crystal & space group & method & result & measured \\
\hline
Zr$_{5}$Fe$_{2}$Pd & I4/mcm, tetragonal & r2SCAN & d ln M/d ln V 2.36; B 109 GPa & - \\
NiO$_{2}$ & R$\bar{3}$m, rhombohedral & r²SCAN+U+rVV10 & nickel 3d occupation number per atom 7.9; barycentre of the filled part of the Ni 3d band referenced to the valence band edge E$_{v}$ -3.51 eV; oxygen 2p occupation number per atom 4.7; barycentre of the filled part of the O 2p band referenced to the valence band edge E$_{v}$ -2.90 eV & - \\
Ba$_{3}$Rh$_{4}$Sb$_{4}$ & Immm, orthorhombic & r²SCAN+rVV10 & plasma energy ħω_p 2.69 eV; rms band velocity at the Fermi level 3.35 ×10⁵ m/s; product of electrical resistivity ρ and carrier mean free path λ 24.8 ×10⁻¹⁶ Ω m²; min. plasma freq. 1.30 eV; ω$_{p}$,max 3.50 eV; ρ$_{0λ}$ along the best axis 15.2 ×10⁻¹⁶ Ω m² & - \\
Ca$_{3}$LaGa$_{4}$ & P4/mmm, tetragonal & r2SCAN & average partial charge on calcium by Bader partitioning 1.31 e; average partial charge on lanthanum by Bader partitioning 1.22 e; average partial charge on gallium by Bader partitioning -1.29 e & - \\
SiC & P3m1, trigonal & GW (G0W0 from r²SCAN) & theoretical band gap 3.0 eV & SiC (6H, P63mc): band gap = 2.86 eV (300 K) \\
C40H28O2P2 & P-1 & r²SCAN+rVV10 & theoretical band gap 2.5 eV & - \\
RbSrPO4 & P21/m & r2SCAN & effective mass m$_{n}$* for electrons 11° away from [101] 0.47 m0; electron m* (∥ b) 0.50 m0; effective mass m$_{n}$* for electrons 4° away from [10$\bar{1}$] 0.51 m0 & - \\
CsYbSe$_{2}$ & P6$_{3}$/mmc, hexagonal & r²SCAN+rVV10 & spectral reflectance R(λ) at 450 nm 21 %; spectral reflectance R(λ) at 550 nm 14 %; spectral reflectance R(λ) at 633 nm 12 %; spectral reflectance R(λ) at 650 nm 11 % & - \\
Ti$_{3}$AuO & Cmcm, orthorhombic & r2SCAN & L* 80; redness (a*) 1; CIELAB b* 2; CIELAB chroma 3 & - \\
Co$_{4}$Ir & Imma, orthorhombic & r2SCAN & volume per atom 12 Å³ per atom & - \\
YPtGe & Imm2, orthorhombic & r2SCAN & DOS at E$_{F}$ 0.30 per eV per atom & - \\
Ta$_{4}$MnNi & I422, tetragonal & r2SCAN & minimum Mn–Ni interatomic distance 2.47 Å; minimum Ta–Ni interatomic distance 2.64 Å & - \\